According to rev-vdW-DF2, a (101) film of Zr4GaSi (about 8 Å thick (on the ordered crystal's own axes)) has a work function of 3.73 eV.
According to HSE06, the (100) LaCoN3 surface (P-1, no. 2) (4.0 Å film) has an ionization potential of 3.92 eV.
At the r2SCAN+SOC level, the (001) surface of Ba2Mg2ScBi4 (C2/m) (14.4 Å film) shows a work function of 2.29 eV.
At the r²SCAN level, the (110) Heusler TiFe2Ga surface (6.1 Å film) shows a density of states within about 0.2 eV of the Fermi level of 0.701 states/eV per atom, a spin polarisation near the Fermi level of -32.85 % and a largest spin moment on one atom of 2.573 μB.
At the HSE06 level, a neutral O interstitial in Sr3NbFe2O9 (P-3m1) (45-atom cell, from the pure elements) (remark: doubtful: it includes the strain energy of another functional's geometry) shows a formation energy of 1.58 eV.
According to HSE06, CeTiGe (I4/mmm) has a net magnetic moment of 1.01 μB per atom.
At the HSE06 level, a neutral Al monovacancy (8-fold site) in RhCu2Al3 (P-3m1, no. 164) (36-atom cell, from the pure elements) (remark: doubtful: it includes the strain energy of another functional's geometry) shows a formation energy of 1.65 eV.
At the MACE-MPA-0 (machine-learned potential) level, Ag2LiPO4 (I-4, no. 82) shows a volume of 13.0 Å³ per atom.
According to HSE06, Zr substituting for Sc (next to 2 Cu and 10 Ga) in Sc3Cu2Ga9 (C2/m) (1 in 6) (remark: doubtful: it includes the strain energy of another functional's geometry) has a substitution energy of 0.26 eV.
At the PBEsol level, the (100) MoAl surface (P4/nmm, no. 129) (6.4 Å film) shows a surface energy of 2.78 J/m².
At the PBEsol level, substitutional P on the Se site in MgCd5SeTe5 (Pm, no. 6) (1 in 4) shows a substitution energy of 1.92 eV.
According to HSE06, the (001) YCo4Sn2Ge4 surface (I-42m, no. 121) (4.2 Å film) (remark: doubtful: it includes the strain energy of another functional's geometry) has a surface energy of 1.56 J/m².
At the rVV10 level, substitutional Nb on the Hf site (site 1 of 2) in Hf3SnS8 (P2/m, no. 10) (1 in 6) shows a substitution energy of 1.85 eV.
At the vdW-DF-cx level, the (100) Fe2TlS2 surface (I4/mmm, no. 139) (7.3 Å film) shows a density of states within about 0.2 eV of the Fermi level of 0.621 states/eV per atom.
At the PBEsol level, the (010) Ca2LaTaO6 surface (C2/m, no. 12) (5.9 Å film) shows a surface energy of 0.90 J/m².
According to r²SCAN, MnNiZn4Cd2 (P4/mmm) (remark: doubtful: it includes the strain energy of another functional's geometry) has an energy of mixing from MnNiZn6 and MnNiCd6 in the P4/mmm structure of 70.21 meV/atom.
According to r2SCAN+D3(BJ)-ATM, V2CGe (P63/mmc) has a computed band gap of 0.00 eV. Experimentally, it has a band gap of 0 eV (MAX phase, a metal, no gap).
At the SevenNet-l3i5 (machine-learned potential) level, the (110) B2 ScZn surface (Pm-3m, no. 221) (14.0 Å film) shows a surface energy of 0.85 J/m².
According to r²SCAN, Lu4CS3 (Cmmm, no. 65) has a formation energy of -1.88 eV per atom.
According to LDA, YSi (Cmcm, no. 63) has a formation energy of -0.91 eV per atom.
At the mTASK level, La substituting for Sr in SrMgSe2 (R-3m) (1 in 7) shows a net spin moment of the cell of 0.994 μB and a largest spin moment on one atom of 0.321 μB.
At the PBEsol level, the (11-20) La2Sc3 surface (R-3m, no. 166) (6.8 Å film) shows a work function of 3.02 eV.
According to PBEsol, a neutral Co monovacancy in Mg2CoZn3 (R-3m, no. 166) (24-atom cell, from the pure elements) has a formation energy of 1.31 eV.
At the r2SCAN+D3(BJ) level, a two-dimensional crystal of ZrS2I2 (P-1, no. 2) (3 layers) shows an ionization potential of 6.15 eV.